Computed values

Crystal; Space group; Theory; Result
C8H5F3N2; P32; r2SCAN+rVV10; "electrons per atom (filled shells, C 2p) 2.6; band centre from the valence band top (filled shells, C 2p) -4.97 eV; electrons per atom (filled shells, H 1s) 0.6; band centre from the valence band top (filled shells, H 1s) -5.98 eV; electrons per atom (filled shells, N 2p) 3.3; band centre from the valence band top (filled shells, N 2p) -5.08 eV"
Hf2Co2Ir2ZnAl; P-4m2; r2SCAN; "nearest neighbours (Hf–Ir) 2.66 Å; nearest neighbours (Ir–Al) 2.66 Å; nearest neighbours (Hf–Co) 2.67 Å; nearest neighbours (Co–Zn) 2.68 Å"
CeAm2O6; P-3m1; r2SCAN; "resistivity times mean free path along worst axis 273 ×10⁻¹⁶ Ω m²; spin polarisation of current 100 %"
Zr3Zn2Al4; C2/m; r2SCAN; "field gradient Vzz (Zn) 2.92 ×10²¹ V/m²; field gradient's asymmetry (Zn) 0.03; quadrupole coupling size (Zn) 8.60 MHz; highest NQR line (Zn) 2.58 MHz"
Mg3ZrPt4; Pmma; r2SCAN; "colour CIELAB (L*) 81; colour CIELAB (a*) -1; colour CIELAB (b*) 2; colour CIELAB (C*) 2"
Ag3Zn2Ga2; C2/m; r2SCAN; "field gradient Vzz (Zn) -2.57 ×10²¹ V/m²; field gradient's asymmetry (Zn) 0.57; quadrupole coupling size (Zn) 7.57 MHz; highest NQR line (Zn) 2.15 MHz; field gradient Vzz (Ga) -5.53 ×10²¹ V/m²; field gradient's asymmetry (Ga) 0.64"
Ce2ZrSe5; Pnma; r2SCAN; "field gradient Vzz (Zr) 4.75 ×10²¹ V/m²; field gradient's asymmetry (Zr) 0.95; quadrupole coupling size (Zr) 20.2 MHz; highest NQR line (Zr) 5.39 MHz"
Sr3AuSn3; C2/m; r2SCAN; resistivity times mean free path along worst axis 89.4 ×10⁻¹⁶ Ω m²
Li4SrIn8; I4/mmm; r2SCAN; resistivity times mean free path along worst axis 21.5 ×10⁻¹⁶ Ω m²
HfTaAl6; P4/mmm; r2SCAN; "interband ε2 (0.5 eV) 37; interband ε2 (0.75 eV) 24; interband ε2 (1 eV) 19; interband ε2 (1.25 eV) 17; interband ε2 (1.5 eV) 21; interband ε2 (2 eV) 25"
C28H30O2S2; P-1; r2SCAN+rVV10; "electron mass (at 4° from the normal to the bc plane) 0.82 m_e; electron mass (at 3° from b) 2.4 m_e"
Mg2Pt5B; I4mm; r2SCAN; "states at the Fermi level per eV per atom of its element (Pt 5d) 0.41; states at the Fermi level per eV per atom of its element (B 2p) 0.15"